We ran r²SCAN on F diffusion in bulk Rh (remark: this method missed its lab check) and found that its substitutional F energy relative to the most stable F site there is 0.00 eV, its energy of the F_Rh–V_Rh pair relative to the most stable F state there is 0.72 eV and its excess energy of F on an interstitial site over the most favorable F configuration there is 1.42 eV.
We ran r²SCAN on F diffusion along the Σ7 (21-30)[0001] symmetric tilt grain boundary in hcp Ru (remark: this method missed its lab check) and found that its substitutional F energy relative to the most stable F site there is 0.00 eV, its energy of the F_Ru–V_Ru pair relative to the most stable F state there is 0.46 eV and its excess energy of F on an interstitial site over the most favorable F configuration there is 0.07 eV.
We ran r²SCAN on fluorine diffusion along the Σ=13 (510)[001] symmetric tilt boundary of body-centred cubic Mo (remark: this method missed its lab check) and found that its substitutional F energy relative to the most stable F site there is 0.04 eV and its excess energy of F on an interstitial site over the most favorable F configuration there is 0.00 eV.